{"compound": "half-Heusler BiLaPt", "system": "neutral interstitial B atom, 24-site supercell", "method": "r2SCAN+D3(BJ)", "total spin moment ms of the cell [Bohr magnetons]": 1.073, "maximum local spin moment [Bohr magnetons]": 0.326}
{"compound": "beta-Li₃O₄P", "system": "Mn substitutional on Li (site 1 of 2), 8.33% Mn doping", "method": "r²SCAN", "total spin moment ms of the cell [Bohr magnetons]": 4, "maximum local spin moment [Bohr magnetons]": 3.929}
{"compound": "InN₆Sc₅", "space_group": "P2/m", "system": "neutral Sc vacancy (site 2 of 3), 24-site supercell", "method": "GGA-PBE", "remark": "doubtful: the moment doesn't fit the electron count, so bands are partly filled on this k-mesh", "total spin moment ms of the cell [Bohr magnetons]": 0.770, "maximum local spin moment [Bohr magnetons]": 0.240}
{"compound": "C₂CrTi", "space_group": "R3̄m", "system": "P substitutional on C, 1 out of 14", "method": "GGA-PBE", "remark": "doubtful: the cells may be in different spin or electronic states, so their differences needn't come from the stated change", "total spin moment ms of the cell [Bohr magnetons]": 0.003}
{"compound": "Hf₂S₃Se₃Ti", "space_group": "P3m1", "system": "P substitutional on S (site 2 of 3), 16.7% P doping", "method": "LDA", "remark": "doubtful", "total spin moment ms of the cell [Bohr magnetons]": 0.109, "maximum local spin moment [Bohr magnetons]": 0.035}
{"compound": "CdI₄Pb", "space_group": "R3̄m", "system": "Al substitutional on Pb, 1 out of 4", "method": "PBE+D3(BJ)", "remark": "doubtful", "total spin moment ms of the cell [Bohr magnetons]": 0.926, "maximum local spin moment [Bohr magnetons]": 0.335}
{"compound": "Al₂SSe", "space_group": "P6̄m2", "system": "neutral Al vacancy (next to 1 Al and 3 S), 32-atom supercell, +1.5% in-plane biaxial strain, (0001)-oriented in the ordered crystal's frame", "method": "SCAN", "remark": "doubtful", "total spin moment ms of the cell [Bohr magnetons]": 1}
{"compound": "InN₅Sc₂Y₂", "space_group": "I4/mmm", "system": "C substitutional on N (next to 1 In, 4 Sc and 1 Y), 20% C doping", "method": "rSCAN", "remark": "doubtful: the moment doesn't fit the electron count, so bands are partly filled on this k-mesh", "total spin moment ms of the cell [Bohr magnetons]": 0.755, "maximum local spin moment [Bohr magnetons]": 0.191}
{"compound": "AlAsAuBr", "space_group": "Cc", "system": "Si substitutional on Al, 1 out of 8", "method": "GGA-PBEsol", "total spin moment ms of the cell [Bohr magnetons]": 1, "maximum local spin moment [Bohr magnetons]": 0.185}
{"compound": "SiGe3O8", "space_group": "C2", "system": "Cl substituting for O (site 2 of 4), 12.5% Cl", "method": "GGA-PBEsol", "total spin moment ms of the cell [Bohr magnetons]": 1, "maximum local spin moment [Bohr magnetons]": 0.215}
{"compound": "zinc-blende ZnSe", "space_group": "F-43m", "system": "neutral Zn-on-Se antisite, 32-atom cell", "method": "PBE+D3(BJ)", "remark": "doubtful: a missing or small moment may come from starting with too little spin, or none", "total spin moment ms of the cell [Bohr magnetons]": 0.000, "maximum local spin moment [Bohr magnetons]": 0.000}
{"compound": "CdHgTe₂", "space_group": "R3m", "system": "Sb substitutional on Te (next to 3 Cd and 1 Hg), 1 out of 14", "method": "LDA", "remark": "doubtful", "total spin moment ms of the cell [Bohr magnetons]": 0.003, "maximum local spin moment [Bohr magnetons]": 0.001}
{"compound": "Al₂AsP", "space_group": "P4̄m2", "system": "neutral As vacancy, 32-site supercell", "method": "PBE+D3(BJ)", "total spin moment ms of the cell [Bohr magnetons]": 0.925, "maximum local spin moment [Bohr magnetons]": 0.033}
{"compound": "LaAlO3", "space_group": "Imma", "system": "Ca substituting for La, 25% Ca", "method": "LAK", "remark": "doubtful", "total spin moment ms of the cell [Bohr magnetons]": 0.005, "maximum local spin moment [Bohr magnetons]": 0.001}
{"compound": "α-BiFeO₃", "system": "neutral Bi vacancy, 30-site supercell", "method": "LDA", "total spin moment ms of the cell [Bohr magnetons]": 1, "maximum local spin moment [Bohr magnetons]": 3.836}
{"compound": "Lu₂NbO₈Ta", "space_group": "P2", "system": "neutral Lu vacancy (site 2 of 2), 24-site supercell", "method": "r²SCAN", "total spin moment ms of the cell [Bohr magnetons]": 3, "maximum local spin moment [Bohr magnetons]": 0.451}
{"compound": "InGaSSe", "space_group": "P3m1", "system": "neutral In vacancy (next to 1 In and 3 S), 48-atom cell", "method": "r2SCAN+rVV10", "remark": "doubtful: the moment doesn't fit the electron count, so bands are partly filled on this k-mesh", "total spin moment ms of the cell [Bohr magnetons]": 0.625, "maximum local spin moment [Bohr magnetons]": 0.038}
{"compound": "PbS", "space_group": "P6₃mc", "system": "Sb substitutional on S, 1 out of 18", "method": "r2SCAN+rVV10", "remark": "doubtful", "total spin moment ms of the cell [Bohr magnetons]": 0.205, "maximum local spin moment [Bohr magnetons]": 0.033}
{"compound": "O₇Sc₂Ti₂", "space_group": "C2/m", "system": "Pb substitutional on Sc, 25% Pb doping", "method": "GGA-PBEsol", "remark": "doubtful: the moment doesn't fit the electron count, so bands are partly filled on this k-mesh", "total spin moment ms of the cell [Bohr magnetons]": 0.656, "maximum local spin moment [Bohr magnetons]": 0.086}
{"compound": "GeHf₂O₈Si", "space_group": "I4̄", "system": "vanadium substitutional on Hf (site 2 of 2), 1 out of 4", "method": "r²SCAN", "total spin moment ms of the cell [Bohr magnetons]": 1, "maximum local spin moment [Bohr magnetons]": 1.059}
{"compound": "Al₂As₅Ga₂In", "space_group": "R3m", "system": "Sn substitutional on As (next to 4 Al), 1 out of 20", "method": "GGA-PBEsol", "remark": "doubtful: the moment doesn't fit the electron count, so bands are partly filled on this k-mesh", "total spin moment ms of the cell [Bohr magnetons]": 0.506, "maximum local spin moment [Bohr magnetons]": 0.055}
{"compound": "HfTi3O8", "space_group": "P2", "system": "neutral Ti vacancy (site 2 of 3), 24-atom cell", "method": "GGA-PBE", "remark": "doubtful", "total spin moment ms of the cell [Bohr magnetons]": 4.001, "maximum local spin moment [Bohr magnetons]": 0.592}
{"compound": "GaInTe₂", "system": "Zn substitutional on Ga in a sheet, 1 out of 9", "method": "PBEsol+D3", "remark": "doubtful: a missing or small moment may come from starting with too little spin, or none", "total spin moment ms of the cell [Bohr magnetons]": 0.000, "maximum local spin moment [Bohr magnetons]": 0.000}
{"compound": "KO4I", "space_group": "I41/a", "system": "neutral I vacancy, 24-atom cell", "method": "GGA-PBE", "remark": "doubtful: the moment doesn't fit the electron count, so bands are partly filled on this k-mesh", "total spin moment ms of the cell [Bohr magnetons]": 3.23, "maximum local spin moment [Bohr magnetons]": 0.721}